First-principles data

ordered Zr3In0.5Al0.5 (P4/mmm), zinc-for-indium substitution, 1-in-4 replacement; BEEF-vdW; near-Fermi-level density of states (DOS, window half-width ≈ 0.4 eV): 0.915 states/eV per atom
TiNb7 (I4/mmm), zirconium-for-niobium substitution (site 1 of 3), 1-in-28 replacement; hybrid DFT (HSE06); near-Fermi-level density of states (DOS, window half-width ≈ 0.4 eV): 1.239 states/eV per atom
GeSi4C (Imm2), neutral carbon on the silicon site (next to 1 C), 30-site supercell; DFT-PBEsol; near-Fermi-level density of states (DOS, window half-width ≈ 0.4 eV): 0.053 states/eV per atom
ordered Hf0.75Zr0.25N (P-6m2), sulfur-for-nitrogen substitution (next to 6 Hf), 1-in-16 replacement; DFT (LDA); near-Fermi-level density of states (DOS, window half-width ≈ 0.4 eV): 0.265 states/eV per atom
MgFe3O5 (Cmcm); DFT-PBEsol (remark: not the ground state); near-Fermi-level density of states (DOS, window half-width ≈ 0.4 eV): 0.614 states/eV per atom; DOS spin polarization near E_F: -79.08 %; maximum spin magnetic moment on a single atom: 3.654 Bohr magnetons
LaPdHg (P31m), Zn substituting for Pd (next to 6 Hg and 3 La), 1 in 9; SCAN+rVV10; near-Fermi-level density of states (DOS, window half-width ≈ 0.4 eV): 0.640 states/eV per atom
La2Pd3ZnSn4 (C222); DFT-PBEsol; near-Fermi-level density of states (DOS, window half-width ≈ 0.4 eV): 0.444 states/eV per atom
Hf15PdN16 (Fmm2); DFT-PBEsol; near-Fermi-level density of states (DOS, window half-width ≈ 0.4 eV): 0.289 states/eV per atom
NbCu2 (Immm); DFT-PBEsol (remark: doubtful: it relaxed to a cell whose proportions differ from the given one's by over 8%); near-Fermi-level density of states (DOS, window half-width ≈ 0.4 eV): 0.541 states/eV per atom
ordered Pt2Ge0.2Si0.8 (C2/m), copper-for-platinum substitution (next to 1 Ge, 6 Pt and 3 Si), 10% Cu doping; rev-vdW-DF2; near-Fermi-level density of states (DOS, window half-width ≈ 0.4 eV): 0.299 states/eV per atom
Cu2Sb-type MnAlGe (P4/nmm), Pd substituting for Mn, 1 in 8; DFT (r2SCAN); near-Fermi-level density of states (DOS, window half-width ≈ 0.4 eV): 0.373 states/eV per atom; DOS spin polarization near E_F: 12.77 %; net magnetic moment of the simulation cell (spin only): 17.95 Bohr magnetons; maximum spin magnetic moment on a single atom: 2.954 Bohr magnetons
Ba8RhAu4 (R-3m), Pt substituting for Au (site 1 of 2), 1 in 8; DFT-PBEsol; near-Fermi-level density of states (DOS, window half-width ≈ 0.4 eV): 0.704 states/eV per atom
Co2AgCu (Cm), neutral cobalt on the copper site, 36-site supercell; DFT-PBEsol; near-Fermi-level density of states (DOS, window half-width ≈ 0.4 eV): 0.754 states/eV per atom; DOS spin polarization near E_F: -57.39 %; net magnetic moment of the simulation cell (spin only): 31.3 Bohr magnetons; maximum spin magnetic moment on a single atom: 1.726 Bohr magnetons
Fe7InCN (F-43m); BEEF-vdW; near-Fermi-level density of states (DOS, window half-width ≈ 0.4 eV): 1.084 states/eV per atom; DOS spin polarization near E_F: -53.81 %; largest normal-mode wavenumber at the simulation cell's Brillouin-zone center: 633.0 cm-1; maximum spin magnetic moment on a single atom: 3.038 Bohr magnetons; formation energy referenced to the Fm-3m phases of Fe7InN2 and Fe7InC2: 0.949 meV/atom
HfZr6C2N5 (Imm2), phosphorus-for-nitrogen substitution (site 4 of 5), 1-in-10 replacement; DFT-PBEsol; near-Fermi-level density of states (DOS, window half-width ≈ 0.4 eV): 0.283 states/eV per atom
TaNb4Se2S2 (C2/m); GFN1-xTB (tight binding); near-Fermi-level density of states (DOS, window half-width ≈ 0.4 eV): 1.362 states/eV per atom
Rh3Zn (I4/mmm); MS1; near-Fermi-level density of states (DOS, window half-width ≈ 0.4 eV): 0.750 states/eV per atom
Ca2MgPd3Sb4 (P-4m2), neutral antimony interstitial, 30-site supercell; GAM; near-Fermi-level density of states (DOS, window half-width ≈ 0.4 eV): 0.372 states/eV per atom
Pd5Al6 (C2/m), neutral Pd vacancy (site 1 of 3), 33-atom cell; hybrid DFT (HSE06); near-Fermi-level density of states (DOS, window half-width ≈ 0.4 eV): 0.243 states/eV per atom
NbMnIrAl (F-43m); DFT (LDA) (remark: doubtful: the average over energy may be far from the value at the Fermi level itself, and can even change the other way); near-Fermi-level density of states (DOS, window half-width ≈ 0.4 eV): 0.331 states/eV per atom
WCo5 (P-62m), V substituting for W, 1 in 6; DFT (r2SCAN) (remark: doubtful); near-Fermi-level density of states (DOS, window half-width ≈ 0.4 eV): 0.965 states/eV per atom; DOS spin polarization near E_F: -37.29 %; net magnetic moment of the simulation cell (spin only): 38.15 Bohr magnetons; maximum spin magnetic moment on a single atom: 1.636 Bohr magnetons
ordered Ta0.5Nb0.5VN2 (P-6m2); HISS+SOC; near-Fermi-level density of states (DOS, window half-width ≈ 0.4 eV): 0.168 states/eV per atom
La2AlSi (Amm2), neutral lanthanum vacancy defect (next to 3 Al and 4 Si), 48-site supercell; DFT (r2SCAN); near-Fermi-level density of states (DOS, window half-width ≈ 0.4 eV): 0.760 states/eV per atom
MoMnFeGa (F-43m); DFT-PBEsol; near-Fermi-level density of states (DOS, window half-width ≈ 0.4 eV): 0.588 states/eV per atom